Calculated properties

| formula | space group | system | method | remark | result |
|---|---|---|---|---|---|
| Pd adatom on freestanding monolayer 1T-HfS2 | - | - | DFT-HSE06 | depends on the cell's size; the defect holds the carrier little better than the perfect sheet does; such values missed their lab check | (+1/+2) charge transition level above the VBM -0.21 eV; (+1/+2) charge transition level below the CBM 2.39 eV; vacuum-referenced (+2/+1) charge transition level -7.26 eV |
| free-standing HfO2 slab (parent phase: monoclinic P21/c, orientation: (010), cation layers: 6) | - | H2O uptake: 2 per 26 Å² per face | PBEsol on r2SCAN+rVV10 geometries | the same calculation in r2SCAN+rVV10 missed its lab check | surface formation energy (mean of both faces, relative to the crystal and free H2O at 0 K) -0.25 J/m2; [E(slab + n H2O) − E(bare slab) − n E(H2O)]/n -1.423 eV |
| Si(100)-(2×1) with two H atoms per dimer, one at each end | - | F atom (bonded to Si of the surface; one of 2 alike) of reacted XeF2 (split into Xe (with no bond to the surface) and 2 × F (on Si)), coverage 0.85 × 10¹⁴ cm⁻² | r2SCAN ΔSCF on r2SCAN+rVV10 geometries | not checked against measurements; other products may be lower | EB(F 1s) − EB(F 1s, F bonded to Xe in XeF2 gas) -1.08 eV; initial-state F 1s chemical shift referenced to Xe-bonded F in the free XeF2 molecule 0.16 eV; F 1s core-level shift minus its initial-state part, relative to F bonded to Xe in gas-phase XeF2 -1.24 eV |
| lead zirconate titanate 50/50 (Pb2ZrTiO6) | R3m | Ga dopant on a Zr site, best-case growth conditions for incorporation, μ_Ga = -3.57 eV and μ_Zr = -9.04 eV with the elemental standard states as zero | r2SCAN with HSE06 band edges | not checked against measurements | formation energy in the +1 charge state with the Fermi level at the valence band maximum 1.10 eV; formation energy in the -1 charge state with the Fermi level at the valence band maximum 1.70 eV; formation energy ΔEf with the Fermi level at the center of the bandgap -0.24 eV |
| reaction dmbd* → CH3C(CH)C(CH2)CH3* + H* on Ru(10-11) | - | dmbd: 2,3-dimethylbutadiene | optB88-vdW//rev-vdW-DF2 | the same calculation in rev-vdW-DF2 missed its lab check | activation energy (Ea) relative to the adsorbed reactant state 0.48 eV; TS energy vs. gas-phase reactant -2.13 eV |
| the reaction Rh(acac)2* + O* → Rh(CH3C(O)CHC(CH2)O)(acac)* + OH* on Rh(111) | - | acac: acetylacetonate | optB88-vdW//rev-vdW-DF2 | the same calculation in rev-vdW-DF2 missed its lab check | activation barrier with respect to the separately adsorbed reactants 0.98 eV |
| clean TiN(100) | - | Cl atom (bonded to Ta) of intact adsorbed TaCl5, coverage 0.86 × 10¹⁴ cm⁻² | PBEsol ΔSCF on r2SCAN+rVV10 geometries | not checked against measurements; a charge-transfer final state, so the main line may lie higher | Cl 2p3/2 binding energy shift relative to Cl bonded to Ta in gas-phase TaCl5 (2.27 Å from its heavy neighbor), with the adsorbate-free surface's work function added -5.33 eV |
| amorphous InGaZnO4 (cooled at 270 K/ps) | - | In atom (bonded to 5 O; 3.55 Å from the defect) at an O vacancy (charge 0; the missing O was bonded to 1 In, 1 Ga and 2 Zn; nearest metals Ga at 1.5 Å, In at 1.9 Å, Zn at 2.2 Å, Zn at 2.5 Å and In at 3.5 Å) | LAK on r2SCAN geometries | such values missed their lab check, which had only other elements; a learned potential made the glass | ¹¹⁵In quadrupolar coupling constant C_Q -115 MHz |
| gaseous tetramethyltin (SnMe4) | - | C atom (bonded to 3 H and Sn; one of 4 alike), isolated-molecule calculation | HSE06 ΔSCF on r2SCAN+rVV10 geometries | - | C 1s core ionization energy (vacuum-level reference, calibrated using one measured peak) 289.61 eV; carbon 1s core-electron binding energy shift (ΔCEBE) from C bonded to 4 H in gaseous CH4 -1.23 eV |
| reaction Al(acac)I2* → AlI2* + acac* on Al-terminated θ-CuAl2(001) | - | acac: acetylacetonate | harmonic transition-state theory on RPBE//rev-vdW-DF2 | DFT didn't follow the whole path | base-10 logarithm of the reactive sticking coefficient at 300 °C -11.9 |
| amorphous 3:2:1 indium-gallium-zinc oxide | - | In atom (neighbours O at 2.10, 2.16, 2.17 and 2.21 Å; H at 1.81 Å; nearest metal In at 3.26 Å; 1.81 Å from the defect) at an O vacancy holding two H (charge 0; as two H on metals; the missing O was bonded to 2 In, 1 Ga and 1 Zn; nearest metals Zn at 1.9 Å, Ga at 2.1 Å, In at 2.5 Å, In at 3.1 Å and In at 3.6 Å) | HSE06 on r2SCAN geometries | such values missed their lab check, which had only other elements; a learned potential made the glass | ¹¹⁵In quadrupolar coupling constant C_Q 382 MHz; asymmetry ηQ of the quadrupole coupling tensor 0.43 |
| one Ta atom on free-standing monolayer 1H-WS2 with one S vacancy in the upper face | - | at the transition state for passing through | r2SCAN+rVV10 | - | Δz from the sheet mid-plane (positive upward) -1.46 Å; Bader charge on the Ta atom 1.33 e; Hirshfeld-partitioned spin magnetization on Ta 0.04 Bohr magnetons; total magnetic moment 1 Bohr magnetons; shortest Ta–S distance d_min 2.29 Å; shortest Ta–W distance d_min 2.50 Å |